compound & system & theory & remark & weakening of adsorption relative to the clean surface (positive if weaker) [eV] \\
\hline
Ir(PF$_{3}$)$_{4}$(ads) on N-precovered Ir(111) with an N areal density of 3.7 × 10^14 cm⁻² & 1.61 nm² cell & RPBE//rev-vdW-DF2 & the same calculation in rev-vdW-DF2 missed its lab check on clean surfaces; an adsorbed state may be short-lived; it binds differently on the clean surface & -0.07 \\
COOH adsorbed on Ru(0001) precovered with 3.1 Me-amd per nm² & 1.59 nm² cell, Me-amd: N,N'-dimethylacetamidinate & r2SCAN+rVV10//rev-vdW-DF2 & the same calculation in rev-vdW-DF2 missed its lab check on clean surfaces; the clean surface's cell may differ in width & 0.14 \\
H$_{2}$O$_{2}$ adsorbate on Rh(111) precovered with ethylcyclopentadienyl at an areal density of 1.9 nm⁻² & 1.57 nm² cell & optB88-vdW//rev-vdW-DF2 & the same calculation in rev-vdW-DF2 missed its lab check on clean surfaces; an adsorbed state may be short-lived; the clean surface's cell may differ in width & -0.06 \\
(CH3)2NNH2 adsorbed on Mo(110) precovered with 1.7 PhEt per nm² & 1.75 nm² cell, PhEt: ethylbenzene & rev-vdW-DF2 & this method missed its lab check on clean surfaces; the search may have missed a lower arrangement of the layer; the clean surface's cell may differ in width & 0.48 \\